At the PBEsol0 level, Cs2MoOF5 (I4mm) (-3.6% equibiaxial strain in (001)) (remark: without LO-TO splitting) shows a top zone-centre optical mode of 993 cm^-1. According to DFT (PBEsol), BeZn2STe2 (P6_3mc) (-3% equibiaxial strain in (11-20)) (remark: without LO-TO splitting) has a top zone-centre optical mode of 605 cm^-1. At the DFT (PBEsol) level, Be2SnGeP4 (I-4) (remark: without LO-TO splitting) shows a top zone-centre optical mode of 616 cm^-1. At the r2SCAN meta-GGA level, MgHfSiO5 (Cc) (pressurized to 12 GPa) (remark: without LO-TO splitting) shows a top zone-centre optical mode of 1054 cm^-1. According to r2SCAN+D3(BJ), T-YNbO4 ([001] axis strained uniaxially by +0.75%) (remark: without LO-TO splitting) has a top zone-centre optical mode of 805 cm^-1. Experimentally, unstrained YNbO4 (M fergusonite (monoclinic), C2/c) has a highest zone-centre phonon of 832 cm⁻¹ (Raman-active modes only, Raman spectroscopy). At the DFT-LDA level, Sn2SiS2Se4 (P3m1) (pressurized to 3 GPa) (remark: without LO-TO splitting) shows a top zone-centre optical mode of 459 cm^-1. According to r2SCAN meta-GGA, AgCuIn2Te4 (I-4) (pressurized to 2 GPa) (remark: without LO-TO splitting) has a top zone-centre optical mode of 182 cm^-1. At the r2SCAN+D3(BJ) level, BiSbSTe2 (Cm) ([010] axis strained uniaxially by +2%) (remark: without LO-TO splitting) shows a top zone-centre optical mode of 215 cm^-1. At the DFT (PBEsol) level, ZrSi3Ge4 (R3m) (remark: without LO-TO splitting) shows a top zone-centre optical mode of 383 cm^-1. At the HSE06+D3 level, TeAsCl (P6_3mc) (remark: without LO-TO splitting) shows a top zone-centre optical mode of 269 cm^-1. According to MACE-MPA-0 (machine-learned potential), CdSnO2 (I-42d) (at the lattice parameters of CdZnO2) (remark: without LO-TO splitting) has a top zone-centre optical mode of 489 cm^-1. According to r2SCAN meta-GGA, Al (Cmcm) (remark: without LO-TO splitting) has a top zone-centre optical mode of 350 cm^-1. At the PET-MAD-S 1.6 (machine-learned potential) level, LiScRhAs (F-43m) (remark: without LO-TO splitting) shows a top zone-centre optical mode of 356 cm^-1. At the r2SCAN meta-GGA level, ordered Sc0.75In0.25N (C2/m) (remark: without LO-TO splitting) shows a top zone-centre optical mode of 626 cm^-1. At the DFT (PBEsol) level, NbPt (Pmma) (+1.6% uniaxial strain along [001]) (remark: without LO-TO splitting) shows a top zone-centre optical mode of 212 cm^-1. At the r2SCAN meta-GGA level, CaGeTe2 (R-3m) (at 1 GPa) (remark: without LO-TO splitting) shows a top zone-centre optical mode of 200 cm^-1. According to r2SCAN meta-GGA, YFe2Ga2C (P4/mmm) (remark: without LO-TO splitting) has a top zone-centre optical mode of 530 cm^-1. At the Stillinger-Weber (force field) level, CdHg5S2Se4 (P1) (+1% biaxial strain in the (001) plane) (remark: without LO-TO splitting) shows a top zone-centre optical mode of 340 cm^-1. According to HSE06 hybrid DFT, MoNb6Pd (I4/mmm) (remark: without LO-TO splitting) has a top zone-centre optical mode of 250 cm^-1. At the DFT (PBEsol) level, In3Zn2Sn (P4/mmm) (remark: without LO-TO splitting) shows a top zone-centre optical mode of 123 cm^-1. At the r2SCAN meta-GGA level, InAlBAs3 (Cm) (remark: without LO-TO splitting) shows a top zone-centre optical mode of 596 cm^-1. According to DFT (PBEsol), NaZr2BiTe2 (R-3m) (remark: without LO-TO splitting) has a top zone-centre optical mode of 196 cm^-1. At the DFT (PBEsol) level, β-WB (Cmcm) (+1% uniaxial deformation along [001], cell otherwise fixed) (remark: without LO-TO splitting) shows a top zone-centre optical mode of 649 cm^-1. At the DFT (PBEsol) level, W2MoSi6 (Fmmm) (remark: without LO-TO splitting) shows a top zone-centre optical mode of 444 cm^-1. According to r2SCAN meta-GGA, Rb4RuO4 (C2/m) (remark: without LO-TO splitting) has a top zone-centre optical mode of 691 cm^-1. According to r2SCAN meta-GGA, K2Tl3InBr6 (C2) (+1% equibiaxial strain in (001)) (remark: without LO-TO splitting) has a top zone-centre optical mode of 125 cm^-1. At the PET-OMAD-S+D3(BJ) (machine-learned potential) level, Hf2SnSSe5 (P3m1) ([11-20] axis strained uniaxially by +0.8%) (remark: without LO-TO splitting) shows a top zone-centre optical mode of 292 cm^-1. According to DFT (PBEsol), LaMnFePb2 (I-4m2) (remark: not the ground state; without LO-TO splitting) has a top zone-centre optical mode of 194 cm^-1. At the PET-MAD-S 1.6 (machine-learned potential) level, BaLiCuSi (R3m) (remark: without LO-TO splitting) shows a top zone-centre optical mode of 432 cm^-1. At the PET-MAD-S 1.6 (machine-learned potential) level, BaZnO2 (P3_121) ([1-100] axis strained uniaxially by -1%) (remark: without LO-TO splitting) shows a top zone-centre optical mode of 642 cm^-1. According to r2SCAN meta-GGA, Hf2SnTiO8 (Cmm2) (remark: without LO-TO splitting) has a top zone-centre optical mode of 796 cm^-1. At the DFT (PBEsol) level, Ta2Pd (P4/nmm) (under +2.25% shear between [001] and [100]) (remark: without LO-TO splitting) shows a top zone-centre optical mode of 192 cm^-1.